Calculations on Bi1 F6 Fr1 (R3̄, #148) with r2SCAN yield a static k value of 5.2.
Calculations on Rb4 Se1 Te1 (P4/mmm, #123) with PBEsol yield a static k value of 6.1.
With PBEsol, we obtain for LaBiO2Se (P21/m) (+1.5% uniaxial strain along [001]) a static k value of 30.4.
With PBEsol, we obtain for Al5 As2 Sb3 (Imm2, #44) (remark: doubtful) a static k value of 12.9.
Calculations on gamma-TaNO (biaxial ε∥ = -1.6%, (001) plane) with r2SCAN yield a static k value of 30.8.
With PBEsol, we obtain for As1 Ga1 O4 (I4₁/amd, #141) a static k value of 54.7.
Calculations on BeZn3Te4 (P-43m) (-1.5% biaxial strain in the (001) plane) with BLYP+D3(BJ)-ATM yield a static k value of 10.5.
With PBEsol, we obtain for Be3 S5 Se1 Zn3 (P3m1, #156) a static k value of 8.4.
Calculations on Pb1 S4 Sn2 Zn1 (Cm, #8) with r2SCAN yield a static k value of 22.4.
With r2SCAN, we obtain for InAl4Sb5 (Imm2) a static k value of 12.4.
With PBEsol, we obtain for Ge1 O4 Zr1 (Cmmm, #65) a static k value of 24.4.
With r2SCAN, we obtain for Fr4 Na4 Se1 Te3 (I4mm, #107) a static k value of 8.8.
With PBEsol, we obtain for CsNa2H2F (Immm) a static k value of 9.7.
Calculations on KAsF4 (C2) (-0.75% biaxial strain in the (001) plane) with r2SCAN+D3(BJ)-ATM yield a static k value of 6.0.
Calculations on Bi4 Cs3 Mg4 Rb1 (I4mm, #107) with PBEsol (remark: doubtful) yield a static k value of 14.4.
Calculations on Al6 O12 W1 (R3̄, #148) (external pressure of 6 GPa) with PBEsol yield a static k value of 19.1.
With r2SCAN, we obtain for RbScO2 (I-42d) (at 3 GPa) a static k value of 7.9.
With r2SCAN, we obtain for Ag2 In1 S4 Sc1 (I4̄, #82) a static k value of 9.1.
With PBEsol, we obtain for Mg2CdSe2Te (Cmc21) (-1% uniaxial strain along [100]) a static k value of 8.6.
Calculations on C2 Si1 Ti1 (R3m, #160) (biaxial ε∥ = +1%, (0001) plane) with PBEsol (remark: doubtful) yield a static k value of 20.8.
Calculations on F8 Mg1 Sr1 Zn2 (Cmmm, #65) (biaxial ε∥ = +1.6%, (001) plane) with PBEsol yield a static k value of 10.3.
Calculations on Y2Ag2TeSe3 (Cm) with r2SCAN (remark: doubtful) yield a static k value of 17.8.
With r2SCAN+D4, we obtain for In2 Na2 O1 Se3 (C2, #5) (using the Na₂Ga₂OSe₃ cell parameters) a static k value of 8.6.
With r2SCAN, we obtain for LiH (R3m) (-4.5% biaxial strain in the (0001) plane, other dimensions held) a static k value of 11.2. Experimentally, unstrained LiH (Fm-3m) has a static permittivity of 12.9 (298 K, lithium-7 isotope).
With r2SCAN, we obtain for BeInAlTeSe3 (P1) (at 3 GPa) a static k value of 9.5.
With PBEsol, we obtain for B1 Cu1 S2 (I4̄2d, #122) (+0.5% uniaxial deformation along [110]) a static k value of 9.7.
With PBEsol, we obtain for Cd1 K2 S4 Sn1 (I4̄2m, #121) (external pressure of 4.5 GPa) a static k value of 8.9.
Calculations on Ra2ScBiO6 (Fm-3m) with r2SCAN yield a static k value of 24.2.
Calculations on Br1 H4 I1 K6 (C2/m, #12) with PBEsol yield a static k value of 7.9.
Calculations on O6 S1 Te1 (R3̄, #148) (using the TeSeO₆ cell parameters) with r2SCAN (remark: doubtful) yield a static k value of 33.6.
Calculations on CTAS (Ca₃Al₃Si₂TaO₁₄) with PBEsol yield a static k value of 17.3. In the lab, Ca3Al3Si2TaO14 (P321) shows a static permittivity of 13 (langasite type, single crystal, along a, 298 K).
Calculations on As1 Au1 K1 Rb1 (Amm2, #38) with PBEsol (remark: doubtful) yield a static k value of 13.1.